DFT results

## HfZrO4 [Pc], interstitial H next to interstitial O, polar orthorhombic phase, Hf and Zr in alternate (001) planes, charge -1, on the O site with 2 Hf at 2.04 to 2.14 Å and 1 Zr at 2.17 Å
r²SCAN results
Bader charge of O (one atom 3.9 Å from the defect's centre): -1.33 e
Bader charge of Hf (one atom 4.3 Å from the defect's centre): 2.64 e
Bader charge of O (one atom 4.4 Å from the defect's centre): -1.33 e
Bader charge of O (one atom 4.7 Å from the defect's centre): -1.32 e

## α-quartz O₂Si, complex of H in an interstitial position and S on the O site (Hᵢ–S_O), charge +1, atom: O with 2 Si at 1.59 to 1.64 Å, 2.9 Å from the defect
r²SCAN results
Bader charge of O (ground state): -1.61 e
change in the Bader charge of O (from the perfect crystal): 0.01 e

## amorphous InGaZnO₄ surface at a coverage of 6.9 OH per nm², surface O atom (bonded to H and In, and to Mg of the adsorbate; 0.1 Å above the adsorbate-free surface's top heavy atom) beside the adsorbed product of the step O-Mg(C5H5)* + H2O → O-Mg(OH)* + CpH (earlier: MgCp2 binds at O-H and loses Cp as CpH), at a coverage of 0.86/nm²
r²SCAN on r²SCAN+rVV10 geometries results
remark: one small patch, and a learned potential made the glass; the surface is metastable, as it has a lower form; the product may have lower forms
Bader charge of O (ground state): -1.44 e
Bader charge of O (with the core hole, counting its charge): -0.85 e

## monoclinic HfO2 [P21/c], Al on Hf's site next to interstitial F, charge -2, on the O site with 3 Hf at 2.04 to 2.14 Å
r²SCAN results
Bader charge of O (one atom 1.6 Å from the defect's centre): -1.28 e
Bader charge of Hf (one atom 1.9 Å from the defect's centre): 2.66 e
Bader charge of O (one atom 2.0 Å from the defect's centre): -1.47 e
Bader charge of Hf (one atom 2.1 Å from the defect's centre): 2.65 e
Bader charge of O (one atom 2.1 Å from the defect's centre): -1.41 e
Bader charge of O (one atom 2.6 Å from the defect's centre): -1.39 e

## hydroxylated m-ZrO₂(1̄11) slab with 4.5 bridge-bonded OH per nm² of surface, surface O atom (bonded to 2 H and Zr; donating an H bond to O; 0.9 Å above the adsorbate-free surface's top heavy atom) beside reacted CF3COOH (split into C2F3O2 (on Zr) and H (on O)), at a coverage of 0.75/nm²
r²SCAN on r²SCAN+rVV10 geometries results
remark: other products may be lower
Bader charge of O (ground state): -1.33 e
Bader charge of O (with the core hole, counting its charge): -0.86 e

## amorphous Al2O3 with 7.2 OH per nm², O atom (bonded to Mo) of intact adsorbed MoOCl4, coverage 0.90 per nm²
r²SCAN on r²SCAN+rVV10 geometries results
remark: one small patch, and a learned potential made the glass; the surface is metastable, as it has a lower form; less sure, as electrons probably drifted into a level that the hole pulls down
Bader charge of O (with the core hole, counting its charge): -0.46 e
adsorbate's gain of Bader electrons with the core hole (which overstates the charge transfer): 0.27

## surface-hydroxylated anatase TiO₂(001) (4.7 OH_t/nm²), surface O atom (bonded to Ti, and to Ti of the adsorbate; accepting an H bond from O; level with the adsorbate-free surface's top heavy atom) beside the adsorbed product of the step O-H* + Ti(NMe2)4 → O-Ti(NMe2)3* + HNMe2, at a coverage of 0.78/nm²
r²SCAN on r²SCAN+rVV10 geometries results
remark: the real surface's full reconstruction is left out; the product may have lower forms
Bader charge of O (ground state): -1.17 e
Bader charge of O (with the core hole, counting its charge): -0.74 e

## OZn, complex of Na on the Zn site and Ga on the Zn site (Na_Zn–Ga_Zn), charge 0, atom: O with 1 Ga at 1.83 Å, 2 Zn at 1.97 to 1.98 Å and 1 Na at 2.21 Å, 1.8 Å from the defect
r²SCAN results
Bader charge of O (ground state): -1.30 e
change in the Bader charge of O (from the perfect crystal): -0.03 e

## amorphous SiO2 between Pt(111) electrodes, O atom (bonded to 1 Si at 1.62 Å and 2 Pt at 2.15 to 2.23 Å; 1.7 Å into the amorphous SiO2 from the electrode's outer plane) in a stack
r²SCAN results
remark: one small model of the interface; the stack has a lower, rebuilt form
Bader charge of O (ground state): -1.33 e
gain of electrons on the atom with a core hole (in the bands within about 1 eV of the Fermi level): -0.04

## bixbyite In₂O₃, Li on the In site (Li_In), In site (6 × O, 2.13–2.23 Å), q = -2
r²SCAN results
Bader charge of O (mean over 2 atoms 2.1 Å from the defect's centre): -1.29 e
Bader charge of O (one atom 2.3 Å from the defect's centre): -1.29 e
Bader charge of O (mean over 3 atoms 2.4 Å from the defect's centre): -1.29 e
Bader charge of In (mean over 2 atoms 3.3 Å from the defect's centre): 1.92 e
Bader charge of In (mean over 4 atoms 3.4 Å from the defect's centre): 1.92 e
Bader charge of In (mean over 3 atoms 3.7 Å from the defect's centre): 1.92 e

## beta-Si₃N₄ (0001) (clean surface), O atom (bonded to C, and to Si of the surface; accepting an H bond from O) of intact adsorbed acetylacetone (enol), at a coverage of 0.67/nm²
r²SCAN on r²SCAN+rVV10 geometries results
remark: the surface is metastable, as it has a lower form; at best metastable, as a reacted form is lower
Bader charge of O (ground state): -1.28 e
Bader charge of O (with the core hole, counting its charge): -0.76 e
adsorbate's gain of Bader electrons with the core hole (which overstates the charge transfer): 0.32

## bare AlN(10-10), O atom (bonded to H and C; donating an H bond to N) of intact adsorbed acetic acid, coverage 1.08 per nm²
r²SCAN on r²SCAN+rVV10 geometries results
remark: at best metastable, as a reacted form is lower
Bader charge of O (ground state): -1.24 e
Bader charge of O (with the core hole, counting its charge): -0.77 e
adsorbate's gain of Bader electrons with the core hole (which overstates the charge transfer): 0.30